First-principles data

At the r2SCAN level, MnNi4Be2Ga in P4/nmm (remark: the magnetic order is undecided) shows a net magnetic moment μ of 0.00 Bohr magnetons per atom. At the r2SCAN level, Fe2Ru3Si in P-3m1 shows a K0 of 256 GPa. At the r2SCAN level, Er2Re4Mn3B6 in R-3m (remark: 4f moments left out) shows a net magnetic moment μ of 0.00 Bohr magnetons per atom. At the r2SCAN level, the NbCr2C2 (0001) surface in R-3m shows a surface energy σ of 1.58 J/m^2. At the a learned potential, on a structure that the potential relaxed and DFT didn't level, BaMgO2 in P3_121 shows a MLIP-relaxed volume (no DFT relaxation) of 16.75 A^3/atom, a MLIP formation energy (MLIP-relaxed structure, no DFT relaxation) of -2.929 eV atom⁻¹ and a machine-learned force field energy above the hull of competing phases (MLFF-optimised geometry, not optimised by DFT) of 69 meV/atom. At the r2SCAN level, Mn2AlGe2 in Cm shows a net magnetic moment μ of 0.00 Bohr magnetons per atom. At the r2SCAN level, the NbSe4 (210) surface in P4/mcc shows a surface energy σ of 0.11 J/m^2. According to diffusion Monte Carlo on cohesion (with LDA's fixed nodes), iodine(III) fluoride in Pnma has a diffusion Monte Carlo cohesive energy of 2.17 eV atom⁻¹.